[hybrid DFT (HSE06)] Mg3CdZn4O8 (space group P3m1), neutral O vacancy (site 3 of 8), 48-atom cell, from the pure elements (remark: doubtful: it includes the strain energy of another functional's geometry): formation energy = 1.75 eV
[DFT (PBEsol)] MnFe2Si (space group Fm-3m), point defect Re(Mn), sublattice concentration 1/8: lattice constant a = 5.545 Å, mean distance from the doped site to its 8 nearest neighbours = 2.410 Å, change in volume per atom = 1.391 %
[DFT (LDA)] Bi3SbSe3Te3 (space group Cm), point defect Pb(Bi) (site 2 of 3), sublattice concentration 1/9 (remark: doubtful: it includes the strain energy of another functional's geometry): substitution energy = 0.15 eV
[hybrid DFT (HSE06)] (110) BaGeAs2 surface (space group I-42d), film thickness 15.8 Å: electron affinity = 2.88 eV